According to PBEsol, non-polar orthorhombic (Pbcn) HfO2 with Sc on 6.25% of the cation sites and compensating vacancies on 1.56% of the O sites (clamped to the polar phase's (001) plane at -3% biaxial strain, in its own lowest orientation, one quasi-random Hf30Sc2O63 cell) (remark: not checked against measurements) has an energy relative to the polar orthorhombic Pca2_1 film of 18.0 meV per formula unit.